Calculated properties

When the (100) face of orthorhombic LaLuO$_3$ (top layer 2 O, then LaO, from the bulk band edges) is calculated with r2SCAN, the ionization energy is 5.56 eV.
When the (010) face of Ca$_5$Ge$_3$O$_{11}$ (space group P$\bar{1}$, No. 2) (top layer 2 O (out of GeO$_2$), then Ca, Ge (out of GeO$_2$) and O, from the bulk band edges) is calculated with r2SCAN, the ionization energy is 5.90 eV.
We ran r2SCAN on the (10$\bar{1}$0) face of wadeite-type Rb$_2$TiSi$_3$O$_9$ (top layer a half layer of O, then O) and found that its theoretical surface electronic gap is 3.33 eV.
When Te on Zn's site in ZnBe3Te4 (space group P-43m) is calculated with HSE06 (remark: further charges may be stable), the (+/2+) defect level above the top of the valence band is 0.37 eV, the (+/2+) defect level below the bottom of the conduction band is 2.34 eV, the (0/+) defect level above the top of the valence band is 0.69 eV, the (0/+) defect level below the bottom of the conduction band is 2.03 eV, the (2-/0) defect level above the top of the valence band is 1.75 eV and the (2-/0) defect level below the bottom of the conduction band is 0.96 eV.
When a Nb dopant on a Ti site (NbTi) in normal spinel Mg$_2$TiO$_4$ is calculated with r²SCAN with HSE06 band edges, the unpaired-spin count for q = +1 is 0.00, the unpaired-spin count for q = 0 is 1 and the unpaired-spin count for q = -1 is 2.
We ran DD-RSH-CAM on a vacancy on the S sublattice (VS) in CdZnS$_2$ (space group P$\bar{4}$m2, No. 115) (remark: further charges may be stable) and found that its (0/2+) defect level above the top of the valence band is 1.64 eV and its (0/2+) defect level below the bottom of the conduction band is 1.51 eV.
When a neutral vacancy on the Au sublattice (VAu) in SrAu$_2$In$_2$ (space group Pnma, No. 62) (site 4c at 0.41 0.25 0.48, Au-rich) is calculated with r2SCAN, the E$_{form}$ is 1.00 eV.
When O vacancy in CaCo2O4 (space group Pnma) (site 4c at 0.08 0.25 0.57) is calculated with r²SCAN with HSE06 band edges, the ZPL energy for electron capture by the +1 charge state is 1.78 eV, the lattice relaxation energy for electron capture by the +1 charge state is 0.25 eV, the average phonon energy ⟨ħω⟩ for electron trapping at a defect of charge +1 is 48 meV, the HR factor S, lower limit (e⁻ capture, charge state +1) is 5.3, the classical barrier height E$_b$ for radiationless electron capture at defect charge +1 is 2.30 eV and the peak emission energy E$_{em}$ for electron capture at charge +1 (if radiative) is 1.53 eV.
When the (001) face of NaP$_{15}$ (space group P$\bar{1}$, No. 2) (top layer P, then 2 P, 2 P, P and P, from the bulk band edges) is calculated with r²SCAN+rVV10, the EA is 4.10 eV.
When a substitutionally disordered alloy of Fe$_{1.25}$V$_{0.75}$O$_3$ (space group R$\bar{3}$c, No. 167) is calculated with HSE06, the theoretical band gap E$_g$ is 2.02 eV.
We ran HSE06 on the (11$\bar{1}$) face of Ba$_3$IrO$_6$ (space group C2/m, No. 12) (top layer O, then Ba, from the bulk band edges) and found that its ionization energy is 4.46 eV.
We ran r2SCAN on the (20$\bar{1}$) face of Ag$_3$P$_{11}$ (space group Cm, No. 8) (top layer Ag, then P, from the bulk band edges) and found that its EA is 4.04 eV.
We ran r²SCAN+rVV10 on the (10$\bar{2}$) face of Yb$_2$GeSe$_4$ (space group P2$_1$/m, No. 11) (top layer Se, then a half layer of Yb, a half layer of Yb, Se and Ge) and found that its workfunction is 4.33 eV.
We ran HSE06 on the (10$\bar{2}$) face of angelellite (Fe$_4$O$_3$(AsO$_4$)$_2$) (top layer O, then O, from the bulk band edges) and found that its EA is 4.75 eV.
We ran r²SCAN with HSE06 band edges on a H interstitial defect ($\mathrm{H_{i}}$) in Cu$_3$P$_4$S$_3$Br$_3$ (space group Pnma, No. 62) and found that its unpaired-spin count for q = +1 is 0.00, its unpaired-spin count for q = 0 is 1 and its unpaired-spin count for q = -1 is 0.00.
When the (011) surface of Fe3Co (space group Immm) (ending in half a plane of Fe over Fe and Co) is calculated with r2SCAN, the workfunction is 3.98 eV.
When Sn vacancy in TiSn2O4 (space group P42/mbc) is calculated with r²SCAN with HSE06 band edges (remark: further charges may be stable), the unpaired-spin count for q = -1 is 1 and the unpaired-spin count for q = -2 is 0.00.
When the (0001) face of Ti$_3$Al$_4$C$_6$ (space group R$\bar{3}$m, No. 166) (top layer Al, then C) is calculated with r2SCAN, the surface energy is 1.09 J m⁻².
We ran r2SCAN on the (100) face of Co$_2$FeGa (space group Fm$\bar{3}$m, No. 225) (top layer 2 Co, then FeGa and, on the other side, top layer FeGa, then 2 Co) and found that its average surface formation energy is 2.48 J m⁻² and its mean surface stress (f$_{xx}$ + f$_{yy}$)/2 (tension positive) is 2.9 N/m.
We ran r2SCAN on the (100) face of FeSi$_{64}$ (space group P$\bar{4}$3m, No. 215) (top layer 8 Si, then FeSi$_8$) and found that its workfunction is 4.76 eV.
We ran r2SCAN on the (11$\bar{1}$) face of Sr$_2$Pd$_2$In (space group C2/c, No. 15) (top layer In, then Sr) and found that its direction-averaged surface stress (tensile positive) is 0.8 N/m.
We ran r2SCAN on the (110) face of inverse perovskite Ti$_3$InN (top layer TiInN, then 2 Ti) and found that its workfunction is 3.63 eV.
When the (100) face of cubic perovskite SrSnO$_3$ (top layer SrO, then SnO$_2$, from the bulk band edges) is calculated with HSE06, the EA is 2.31 eV.
When Si vacancy in wollastonite (CaSiO3) (space group P-1) (site 2i at 0.23 0.55 0.32, in the growth that favours it most) is calculated with r²SCAN with HSE06 band edges (remark: further charges may be stable), the defect formation energy ΔH$_D$,q (q = +2, E$_F$ = E$_V$) is 3.62 eV, the defect formation energy ΔH$_D$,q (q = +1, E$_F$ = E$_V$) is 4.52 eV, the defect formation energy ΔH$_D$,q (q = 0, E$_F$ = E$_V$) is 6.05 eV, the defect formation energy ΔH$_D$,q (q = -1, E$_F$ = E$_V$) is 8.21 eV, the defect formation energy ΔH$_D$,q (q = -2, E$_F$ = E$_V$) is 11.67 eV and the defect formation energy ΔH$_D$,q (q = -3, E$_F$ = E$_V$) is 16.30 eV.